Simulation summary

Task: estimate the r2SCAN on HSE06 geometries result for Si_C–O_C in 4H-SiC (P63mc, #186) (4H polytype, charge +1, spin 1/2, on the hexagonal site of C and the quasi-cubic site of C, about Cs symmetry, nucleus: Si with 3 C at 1.87 Å, with the most spin) (remark: this charge is never the stable one; the isotropic part lacks core polarization).
Answer: isotropic ²⁹Si hyperfine coupling a -445 MHz and axial ²⁹Si hyperfine coupling b (A∥ = a + 2b) -64.9 MHz